Computed values

formula; space group; theory; mean distance from Te to its 4 nearest neighbours [Å]; mean distance from Se to its 4 nearest neighbours [Å]
Cd3TeSe2; C2; DFT-PBEsol; 2.823; 2.669